Calculated properties

isolated slab with 6 metal-atom layers built from bulk P21/c ZrO₂ in the (010) orientation, with 2 adsorbed HCl per face in a 27 Å² surface unit cell by LDA on r²SCAN+rVV10 geometries (remark: not checked against measurements; sensitive to the arrangement of H) → unsigned vacuum potential jump ΔV_vac between opposite faces 0.00 eV
isolated slab with 6 metal-atom layers built from bulk P21/c HfO₂ in the (010) orientation, O → NH substitution, 1 per 26 Å² on each side by PBEsol on r²SCAN+rVV10 geometries (remark: not checked against measurements; sensitive to the arrangement of H) → unsigned vacuum potential jump ΔV_vac between opposite faces 0.00 eV
antipolar Pbca Hf₀.₅Zr₀.₅O₂ (211) slab in vacuum (5 cation layers), indexing cell: 10.0 × 5.2 × 5.1 Å, cation order: alternating Hf/Zr planes, H₂O coverage: 8 per 90 Å² cell on each face by PBEsol on r²SCAN+rVV10 geometries (remark: not checked against measurements; some molecules are loosely bound and turn easily; sensitive to the arrangement of H) → unsigned vacuum potential jump ΔV_vac between opposite faces 0.20 eV